Task: estimate the r2SCAN + one-dimensional multiphonon theory with HSE06 coupling result for Mg on Si's site in 3C-SiC (F-43m) (net spin 1 μB at charge -1 and 0 μB at charge -2) (remark: such values missed their lab check badly, and real capture can be far faster).
Answer: direct multiphonon capture cross-section at 300 K (electron capture at charge -1) 1.1e-19 cm²

Q: What does r2SCAN+rVV10 give for the band of the antisymmetric deformation of CH3 bonded to N (mixed with the umbrella of CH3 bonded to N; the lower in wavenumber of 2 such; one mode per cell) at the reacting site after the step SiMe3(NMe2) → SiMe3* + NMe2* on (-111)-oriented monoclinic ZrO2 with a bare surface (cell covering 1.3 square nanometres) (remark: not checked against measurements; the product may have lower forms)?
A: The infrared intensity (per cell, field normal to the surface) is 2.7 km/mol.

Q: What does PBEsol ΔSCF on r2SCAN+rVV10 geometries give for a surface Rh atom (bonded to 9 Rh, and to Cl of the adsorbate; level with the adsorbate-free surface's top heavy atom; one of 4 alike) beside the adsorbed product of the step TaCl5 → TaCl4* + Cl* on uncovered (111) face of rhodium (θ = 1.01 nm⁻²) (remark: its lab check passed, but had no case like this; the product may have lower forms)?
A: The core-level Rh 3d5/2 binding energy (from the Fermi level, calibrated to one measured line) is 306.89 eV and the core-level Rh 3d5/2 binding-energy shift (relative to the substrate's own line) is -0.33 eV.

Q: What does HSE06 on r2SCAN geometries give for an O atom (bonded to 1 In, 1 Ga and 1 Zn; 3.75 Å from the defect) at an O vacancy (charge +2; the missing O was bonded to 3 In and 1 Zn; nearest metals Zn at 2.1 Å, In at 2.3 Å, In at 2.4 Å, In at 2.6 Å and Ga at 3.8 Å) in amorphous multicomponent oxide with In, Ga and Zn cations in a mole ratio of 3:1:1 (remark: such values missed their lab check; a learned potential made the glass; the sign means little, as η is near 1)?
A: The quadrupole coupling C_Q of ¹⁷O is -3.81 MHz.

Q: What does HISS give for a Mn substitutional on Ti (MnTi) in rutile titanium(IV) oxide (P4_2/mnm, tetragonal) (total spin moment of 4 μB in the -1 charge state and 5 μB in the -2 charge state) (remark: depends on the cell's size; such values missed their lab check)?
A: The relaxation energy (charge -1, from the geometry of charge -2) is 1.48 eV, the Huang Rhys factor (charge -1, from the geometry of charge -2) is 27, the effective phonon energy (charge -1, along the -1/-2 configuration coordinate) is 51 meV, the relaxation energy (charge -2, from the geometry of charge -1) is 1.48 eV, the Huang Rhys factor (charge -2, from the geometry of charge -1) is 29 and the effective phonon energy (charge -2, along the -1/-2 configuration coordinate) is 46 meV.

Q: What does DFT (r2SCAN) give for Ir vacancy migration along the Σ3 [1-10](112) symmetric tilt GB of IrAl (CsCl structure) (remark: not checked against measurements)?
A: The segregation energy from the same defect in bulk IrAl (negative if bound) is 0.31 eV.

Q: What does DFT (r2SCAN) give for an In substitutional on Mo (InMo) in molybdenum monophosphide (P-6m2, hexagonal) (element-rich limits at μ_i = μ_i(pure element) or where a vacancy formation energy reaches zero, other compounds neglected) (remark: not checked against measurements)?
A: The solution energy (Mo-rich, In from bulk In) is 4.11 eV and the solution energy (P-rich, In from bulk In) is 2.70 eV.

Q: What does rev-vdW-DF2//r2SCAN+rVV10 give for the ligand transfer F* + SOCl2 → Cl* + SOFCl, which hands Cl to a top Sc atom (originally bonded to 5 F) on ScF3(100) at its fivefold site (1.62 nm² cell) (remark: r2SCAN+rVV10 missed its lab check on barriers; a lower path may exist)?
A: The activation barrier (from the adsorbed state) is 0.80 eV, the transition-state energy (relative to the separated reactants) is -0.17 eV, the reverse barrier (from the adsorbed products) is 0.29 eV and the overall barrier (largest rise from any state to a later one, desorption included) is 1.12 eV.

Q: What does r2SCAN with HSE06 band edges give for a W interstitial defect (W_i) in ordered Mg0.125Zn0.875Se (F-43m, cubic) (ordered alloy, under the most favorable growth conditions for the defect, Δμ_W = 0 eV relative to the elemental phase) (remark: a lower state may be missing; not checked against measurements)?
A: The formation energy with Fermi level at valence band top (charge +2) is 2.63 eV, the formation energy with Fermi level at valence band top (charge +1) is 4.15 eV, the formation energy with Fermi level at valence band top (charge 0) is 6.40 eV, the formation energy with Fermi level at valence band top (charge -1) is 8.98 eV and the formation energy with Fermi level in mid gap is 5.13 eV.

Q: What does DFT (PBEsol) give for polar o-Hf0.5Zr0.5O2 with 3.12% of the cations replaced by Zn and 1.56% of the O sites left vacant as compensation ((111) film, biaxial strain ε = 0%, one Zr16Hf15ZnO63 quasirandom cell, lowest-lying unconstrained +P to −P path found, 32 f.u.) (remark: not checked against measurements)?
A: The switching barrier is 37.2 meV per formula unit.

Task: estimate the HSE06-D3(BJ)//r2SCAN+rVV10 result for the reaction O-H* + ZrI4 → O-ZrI3* + HI (first ligand exchange) on hydroxylated monoclinic-phase HfO2(-111) at 2.3 terminal plus 2.3 bridging OH per nm² (calculated in a cell of 1.31 square nanometers) (remark: not checked against measurements; includes a rearrangement of the surface; other bonds change too; that state lies past the path's highest saddle).
Answer: adsorption energy before reaction (negative if bound) -3.58 eV

Task: estimate the B3LYP-D4/C-PCM result for the aqueous cleavage of the Ti-N bond of Ti(OOH)(OH)2-NHTi(OH)3 (a cluster model of titanium nitride in peroxide) by H2O2 (keeping its O-O bond) (3 additional explicit waters, etchant concentration 1 mol/L, via initial coordination of the entering group to the metal) (remark: this method missed its lab check; the vibrations don't confirm a saddle; the metal has fewer neighbors than in many solids, so may react far more easily than its film; the metal may hold too few waters; ωB97M-V's barriers on metals are below measured ones; forms with a further bridge, which can be much lower, were left out).
Answer: Gibbs energy rise at 25 °C (between the two points that set ωB97M-V's barrier) 49.6 kJ/mol